First-principles data

Crystal & Space group & Case & Functional & Remark & Result \\
\hline
amorphous InGaZnO$_{4}$ generated with a cooling rate of 270 K/ps & - & In atom (bonded to 5 O; 3.93 Å from the defect) at an O vacancy (charge +2; the missing O was bonded to 1 In, 1 Ga and 1 Zn; nearest metals Ga at 1.7 Å, Zn at 2.4 Å, In at 2.9 Å, Zn at 3.1 Å and In at 3.6 Å) & LAK on r²SCAN geometries & such values missed their lab check, which had only other elements; a learned potential made the glass; the structure isn't a minimum in HSE06 & ¹¹⁵In quadrupolar coupling constant C_Q -206 MHz \\
(0001) surface of β-Si$_{3}$N$_{4}$ terminated by OH (6.0 nm⁻²) and NH (6.0 nm⁻²) & - & etch step (*N)2(*NH)SiF + HCl(g) → (*N)(*NH)SiClF + *NH (HCl breaking the Si-N back bond (to *N)), 1.50 nm² cell & HSE06-D3(BJ)//r²SCAN+rVV10 with a CCSD(T) cluster correction & r2SCAN+rVV10 missed its lab check on barriers; the surface is metastable, as it has a lower form & E$_{act}$ (adsorbed reactants → TS) 1.70 eV; transition-state energy relative to the separated reactants 1.44 eV; energy barrier for the reverse reaction, starting from an intermediate 0.17 eV; overall activation energy (maximum energy increase from any state to any subsequent state) 1.70 eV \\
dried a-SiO$_{2}$ substrate with strained Si exposed at the surface and free OH at 1.4 groups/nm² & - & reaction O-H* + GeCl4 → O-GeCl3* + HCl, 1.45 nm² cell & HSE06-D3(BJ)//r²SCAN+rVV10 & r2SCAN+rVV10 missed its lab check on barriers; one patch of a glass that a learned potential made; the slab has a lower form & surface reaction barrier starting from the adsorbed state 1.21 eV; transition-state energy relative to the separated reactants 0.50 eV \\
hydrogen-terminated Si(001) 2×1 surface & - & band of the Ge-H stretch of GeH2 bonded to two Si (the lower in wavenumber of 2 such; one mode per cell) at the reacting site before the step H* + H* → H2(g) (with one atom from each of two neighbouring top atoms that aren't dimerised (SiH-H and GeH-H); each site atom also has an outer H), 2.4 nm² cell & rev-vdW-DF2 & - & mean bond distance of the stretching bonds 1.552 angstrom \\
Ru(0001) with 1 ML of H in fcc sites & - & N atom (in C10H31N5Ta, which has no bond to the surface; bonded to 2 C and Ta; N-C 1.45 Å, N-Ta 1.99 Å; one of 3 alike) of reacted Ta(NMe2)5 (turned into C10H31N5Ta (with H from the slab, with no bond to the surface)), coverage 0.99 per nm² & RPBE ΔSCF on r²SCAN+rVV10 geometries & not checked against measurements; other products may be lower; the hole is probably overscreened in this small cell; a charge-transfer final state, so the main line may lie higher & shift in nitrogen 1s binding energy from the mean value for inequivalent nitrogen atoms bonded to 2 C and Ta in gaseous pentakis(dimethylamino)tantalum, after addition of the adsorbate-free surface's work function 1.92 eV \\
clean NiAl(110) & - & C atom (in CO; bonded to O, and to Ni of the surface) of reacted CO2 (split into O (on Al and Ni) and CO (on Ni)), coverage 1.08 per nm² & PBEsol ΔSCF on r²SCAN+rVV10 geometries & its lab check passed, but had no case like this; other products may be lower & C 1s core-level binding energy relative to E$_{F}$ (calibrated against one experimental peak) 286.21 eV \\
CaF2 & Fm-3m & Mg on Ca's site & DD-RSH-CAM & this charge state isn't settled & closest magnesium–fluorine distance, charge state +2 1.92 angstrom; magnitude of the Mg displacement from its lattice site for defect charge +2 0.60 angstrom; closest magnesium–fluorine distance, charge state +1 2.01 angstrom; magnitude of the Mg displacement from its lattice site for defect charge +1 0.36 angstrom; closest magnesium–fluorine distance, charge state 0 2.07 angstrom; magnitude of the Mg displacement from its lattice site for defect charge 0 0.04 angstrom \\
SiCl2SiCl3 adsorbed on Si-terminated PtSi(011) (axes b < a < c) & - & - & rev-vdW-DF2 & - & minimum Si(ads)-Si(surf) bond distance 2.35 angstrom; maximum Cl-Si bond length within the adsorbate 2.07 angstrom; d(Si–Si) in the adsorbate 2.36 angstrom \\